DFT results

Q: What does hybrid DFT (HSE06) give for the VAu(010) surface (P21/m, monoclinic) (thickness t = 4.1 Å) (remark: doubtful)?
A: The vacuum work function is 4.28 eV.

Q: What does DFT (r2SCAN) give for the Sc3CoCu2(101) surface (P4/mmm, tetragonal) (thickness t = 9.0 Å)?
A: The vacuum work function is 3.46 eV.

Q: What does DFT (PBEsol) give for the MnFe2Co2(010) surface (Fmmm, orthorhombic) (thickness t = 7.9 Å) (remark: doubtful)?
A: The vacuum work function is 5.02 eV.

Task: estimate the hybrid DFT (HSE06) result for the Ti4MoC4(001) surface (I4/m, tetragonal) (thickness t = 6.5 Å).
Answer: vacuum work function 4.09 eV

Task: estimate the DFT (PBEsol) result for the Ru5Co(10-10) surface (R32, rhombohedral) (thickness t = 6.6 Å) (remark: doubtful).
Answer: vacuum work function 4.54 eV

Q: What does DFT (PBEsol) give for the Ca2PtAu(110) surface (P4/mmm, tetragonal) (thickness t = 9.9 Å)?
A: The vacuum work function is 2.90 eV.

Q: What does hybrid DFT (HSE06) give for the ZrFe4Si2(001) surface (P42/mnm, tetragonal) (thickness t = 5.5 Å)?
A: The vacuum work function is 4.50 eV.

Q: What does DFT (PBEsol) give for the (110) surface of Ti4RuCoCu2 (P4mm) (6.5 Å film)?
A: The vacuum work function is 4.43 eV.

Task: estimate the DFT-LDA result for the (101) surface of CaIr2Zn4 (I4/mmm) (4.1 Å film).
Answer: vacuum work function 3.93 eV

Q: What does r2SCAN+SOC give for the Ba2Sr3Pd(100) surface (Immm, orthorhombic) (thickness t = 4.4 Å)?
A: The vacuum work function is 2.48 eV.

Task: estimate the SG4 result for the (10-11) surface of BaCu4P2 (R-3m) (6.9 Å film) (remark: doubtful: the cells may differ in a second way, such as a distortion that only some of them made, so their differences needn't come from the stated change).
Answer: vacuum work function 1.42 eV

Task: estimate the r2SCAN+D3(BJ) result for a nanosheet of Sb3Se4 (C2/m, monoclinic) (2-layer).
Answer: vacuum work function 4.61 eV

Task: estimate the r2SCAN+rVV10 result for the (100) surface of AgIn8 (I4/mmm) (14.7 Å film).
Answer: vacuum work function 4.06 eV

Task: estimate the DFT (PBEsol) result for a (110) film of Sr4ZnIn (about 8 Å thick, with Ga for the outermost In).
Answer: vacuum work function 2.81 eV

Task: estimate the rev-vdW-DF2 result for a nanosheet of MoSeTe (P63mc, hexagonal) (4-layer) (remark: doubtful).
Answer: vacuum work function 3.69 eV

Q: What does SOGGA give for the FeCoNi4(110) surface (Pmm2, orthorhombic) (thickness t = 8.0 Å)?
A: The vacuum work function is 5.06 eV.

Task: estimate the hybrid DFT (HSE06) result for the (001) surface of MnPt6Ni5 (P2/m) (6.5 Å film) (remark: doubtful).
Answer: vacuum work function 4.75 eV

Q: What does hybrid DFT (HSE06) give for the TaVSi(001) surface (Pnma, orthorhombic) (thickness t = 11.8 Å)?
A: The vacuum work function is 4.33 eV.

Task: estimate the DFT (PBEsol) result for the (100) surface of TaPd8 (I4/mmm) (4.1 Å film).
Answer: vacuum work function 4.80 eV

Task: estimate the hybrid DFT (HSE06) result for the (100) surface of Ti5In2Bi (I4/mmm) (6.3 Å film).
Answer: vacuum work function 4.15 eV

Task: estimate the HSE03 result for the Ti2Au(001) surface (I4/mmm, tetragonal) (thickness t = 11.1 Å).
Answer: vacuum work function 4.20 eV

Task: estimate the DFT (r2SCAN) result for the (100) surface of LaCo2Ga5 (Immm) (7.9 Å film).
Answer: vacuum work function 4.39 eV

Q: What does DFT (PBEsol) give for the U2TlSe6(100) surface (Immm, orthorhombic) (thickness t = 3.9 Å)?
A: The vacuum work function is 4.28 eV.

Task: estimate the DFT (PBEsol) result for the Ti2VSi2Ge(010) surface (Cmmm, orthorhombic) (thickness t = 8.6 Å).
Answer: vacuum work function 3.92 eV